In2Sn5 (Immm), (100) surface, 5.0 Å film | HSEsol | calculated band gap 0.0 eV
(001) NbNi2 surface (I4/mmm), 7.8 Å thick | WC | calculated band gap 0.0 eV
(10-10) Co3AuSn2 surface (P-3m1), 3.7 Å thick | HSE06 | calculated band gap 0.0 eV
IrCu, (100) film, about 11 Å thick ({111} on the underlying cubic axes), with Ag for the outermost Cu | HISS | calculated band gap 0.0 eV
(10-10) Ca3ZnAl3Ge2 surface (P-62m), 6.0 Å thick | r2SCAN+SOC | calculated band gap 0.0 eV
RbAgS3, (001)-oriented slab, ≈10-Å-thick layer, indices in the ordered crystal's lattice basis | sX-LDA | calculated band gap 2.0 eV
(110) Fe5GaAl4 surface (P4/mmm), 8.1 Å thick | HSE06 | calculated band gap 0.0 eV
(100) CaMg5La2 surface (I4/mmm), 12.4 Å thick | HSE12 | calculated band gap 0.0 eV
TlSbF6 (C2/m), (100) surface, 11.4 Å film | HSE06 | calculated band gap 5.2 eV
Pd5Te (C2/m), (010) surface, 4.0 Å film | HSEsol | calculated band gap 0.0 eV; vs measured: bulk Pd5Te (phase not stated): band gap 0 eV (a metal, no gap)
Y4HfC3N2 (Cm) | GAM | calculated band gap 0.0 eV
Bi2PoSe2 (R3m), sheet, 1 layer | rVV10 | calculated band gap 0.7 eV